the reaction Ni(iPr-amd)2* → Ni(CH3CH(CH2)NC(CH3)NCH(CH3)CH3)(iPr-amd)* + H* on Al/Ni-terminated NiAl(110) precovered with 12.2 Al per nm², 1.64 nm² cell, iPr-amd: N,N'-diisopropylacetamidinate
functional: r²SCAN+rVV10//rev-vdW-DF2
remark: the same calculation in rev-vdW-DF2 missed its lab check on clean surfaces' barriers; the surface itself rearranges; the clean surface was searched harder than the layer; it binds differently on the clean surface
energy of the transition state less that on the clean surface, both relative to the gas: -0.69 eV

the reaction BH3* + Cl* → BH2* + HCl* on Rh(111) precovered with 4.0 Cl per nm², 1.01 nm² cell
functional: rev-vdW-DF2
remark: this method missed its lab check on clean surfaces' barriers; only an estimate, as no saddle converged; the clean surface's value is doubtful
energy of the transition state less that on the clean surface, both relative to the gas: 0.05 eV

MoO₂Cl₂* + Si* → MoO₂Cl* + SiCl* over Mo(110) at an Si precoverage of 10.7 per nm², in-plane cell area 1.12 nm²
functional: optB88-vdW//rev-vdW-DF2
remark: the same calculation in rev-vdW-DF2 missed its lab check on clean surfaces' barriers; the surface itself rearranges; the clean surface's value is doubtful
energy of the transition state less that on the clean surface, both relative to the gas: 2.70 eV

conversion of surface-bound N₂H₄ to surface-bound NH₂NH and one H adatom on Ru(0001) with acac preadsorbed at an areal density of 2.5 nm⁻², 1.59 nm² cell, acac: acetylacetonate
functional: rev-vdW-DF2
remark: this method missed its lab check on clean surfaces' barriers; the barrier may be too high, as the path starts above the reactants' lowest state; the clean surface's cell may differ in width
energy of the transition state less that on the clean surface, both relative to the gas: -0.20 eV

reaction Al(N(CH3)2)2* → Al(N(CH3)2)* + N(CH3)2* on Al-terminated θ-CuAl2(001) precovered with 13.7 O per nm², in-plane cell area 1.46 nm²
functional: optB88-vdW//rev-vdW-DF2
remark: the same calculation in rev-vdW-DF2 missed its lab check on clean surfaces' barriers; the layer has a lower arrangement that the search missed; the saddle has no imaginary mode on a rigid slab; the surface itself rearranges; the layer rearranges into a lower form than its reference; may include a further rebuilding of the surface
energy of the transition state less that on the clean surface, both relative to the gas: -1.65 eV

the reaction SiH3N(CH3)2* → SiH2N(CH3)2* + H* on Si-terminated tetragonal MoSi2(112) precovered with 12.1 O per nm², 1.24 nm² cell
functional: rev-vdW-DF2
remark: this method missed its lab check on clean surfaces' barriers; the layer has a lower arrangement that the search missed; the surface itself rearranges; may include a further rebuilding of the surface; it binds differently on the clean surface
energy of the transition state less that on the clean surface, both relative to the gas: 0.81 eV

elementary step *O₂ → 2 *O on Ir(111) in the presence of 1.9 adsorbed EtCp per nm², in-plane cell area 1.61 nm²
functional: r²SCAN+rVV10//rev-vdW-DF2
remark: the same calculation in rev-vdW-DF2 missed its lab check on clean surfaces' barriers; the clean surface's cell may differ in width
energy of the transition state less that on the clean surface, both relative to the gas: -0.13 eV

reaction H2* → 2 H* on Al/Sc-terminated Al3Sc(111) precovered with 13.8 Al per nm², in-plane cell area 1.16 nm²
functional: rev-vdW-DF2
remark: this method missed its lab check on clean surfaces' barriers; only an estimate, as no saddle converged; it binds differently on the clean surface
energy of the transition state less that on the clean surface, both relative to the gas: 0.47 eV

reaction Co(Me-amd)2* → Co(CH3NC(CH3)NCH2)(Me-amd)* + H* on Co/Si-terminated CoSi(100) precovered with 6.4 Cl per nm², 1.56 nm² cell, Me-amd: N,N'-dimethylacetamidinate
functional: rev-vdW-DF2
remark: this method missed its lab check on clean surfaces' barriers; the clean surface was searched harder than the layer; it binds differently on the clean surface
energy of the transition state less that on the clean surface, both relative to the gas: 2.78 eV

reaction Si2H6* + I* → SiH3SiH2* + HI* on Si-terminated TaSi2(10-12) precovered with 6.5 I per nm², in-plane cell area 1.53 nm²
functional: r²SCAN+rVV10//rev-vdW-DF2
remark: the same calculation in rev-vdW-DF2 missed its lab check on clean surfaces' barriers; the barrier may be too high, as the path starts above the reactants' lowest state; the surface itself rearranges; the layer rearranges into a higher form than its reference, and a lower one may exist; the search may have missed a lower arrangement of the layer; the clean surface was searched harder than the layer; only an estimate, as no saddle converged; it binds differently on the clean surface
energy of the transition state less that on the clean surface, both relative to the gas: 4.12 eV